Simulation summary

We ran r2SCAN on neutral Si(Nb) in Nb1 Si2 [#153] (27-site supercell) and found that its mean outward shift of the defect site's first shell of neighbours is 0.014 Å and its largest shift of a host atom is 0.313 Å.
We ran PBE on neutral Ga(Al) in ordered Ga0.5Al0.5Sb [#8] (-1.5% biaxial strain in the (11-20) plane, 32-atom supercell) and found that its mean outward shift of the defect site's first shell of neighbours is -0.005 Å and its largest shift of a host atom is 0.009 Å.